DFT results

## CrAsTe (P2₁3), (001) slab, 12.5-Å-thick slab
TASK results
largest local spin magnetic moment μ_spin: 3.546 μ_B

## Ti3Cu (P4/mmm), (110) surface, 6.1 Å film
DFT-HSE06 results
mean density of states in a window of roughly ±0.2 eV centred on E_F: 0.924 states/eV per atom

## ZrSnS₄, neutral S-on-Sn antisite defect in a sheet, 36 atoms per supercell, pure elements as reference
r2SCAN+D3(BJ)-ATM results
formation enthalpy: 3.15 eV

## Mo2Sb3 (C2/m), Bi substituting for Sb (site 3 of 3), 1 in 18
DFT-r2SCAN results
substitution energy: 0.70 eV

## In3Al4P4Sb3 (R3m), neutral Al interstitial, 42-atom cell, from the pure elements
OFR2 results
remark: doubtful: it includes the strain energy of another functional's geometry
formation enthalpy: 1.33 eV

## SrAu₂ZnSn (I-4m2), Co atom occupying a Zn lattice site, sublattice concentration 1/5
vdW-DF2 results
mean density of states in a window of roughly ±0.4 eV centred on E_F: 0.526 states/eV per atom
DOS spin polarization near E_F: -15.04 %
total spin moment per cell: 1.058 μ_B
largest local spin magnetic moment μ_spin: 1.108 μ_B

## CoPd₂Ni₅ (Immm), (001) slab, 22.5-Å-thick slab
r2SCAN+rVV10 results
mean density of states in a window of roughly ±0.2 eV centred on E_F: 1.011 states/eV per atom
DOS spin polarization near E_F: -72.42 %
largest local spin magnetic moment μ_spin: 2.054 μ_B

## SnSTe (Pmc2₁)
rev-vdW-DF2 results
atomic volume: 27.6 Å^3/atom

## RbCuTe₃ (C2/c), Cd atom occupying a Cu lattice site, sublattice concentration 1/6
r2SCAN+SOC results
mean density of states in a window of roughly ±0.4 eV centred on E_F: 0.341 states/eV per atom

## Hf₂Ni₄ZnAl (P-3m1), Fe atom occupying an Al lattice site, sublattice concentration 1/4
DFT-r2SCAN results
mean density of states in a window of roughly ±0.4 eV centred on E_F: 0.557 states/eV per atom
DOS spin polarization near E_F: -0.27 %
total spin moment per cell: 2.83 μ_B
largest local spin magnetic moment μ_spin: 3.086 μ_B

## Cu2GeS3 (Imm2), As substituting for Ge, 1 in 5
DFT-r2SCAN results
mean density of states in a window of roughly ±0.4 eV centred on E_F: 0.297 states/eV per atom

## ordered HgSe₀.₆Te₀.₄ (Imm2), (010) slab, 11.1-Å-thick slab
DFT-HSE06 results
CBM depth below vacuum: 4.61 eV

## Au₄Hf₂ZrSn₄ (I-42m), neutral Zr-on-Sn antisite defect (site 1 of 2), cell size N_atoms = 33
r2SCAN+rVV10 results
calculated max. energy gap near E_F: 0.359 eV
calculated E_LUMO − E_HOMO: 0.359 eV

## Sc₅AuAl₄ (P4/mmm)
DFT-r2SCAN results
atomic volume: 19.3 Å^3/atom

## Mg₂Pb₅S₄Se₃ (Cm), P atom occupying a Se lattice site (site 2 of 3), sublattice concentration 1/9
BEEF-vdW results
remark: doubtful: it includes the strain energy of another functional's geometry
substitution energy: 2.03 eV

## Sr2CuGe2, (010) film, about 9 Å thick (on the ordered crystal's own axes), with La for the outermost Sr
DFT-HSE06 results
WF: 3.05 eV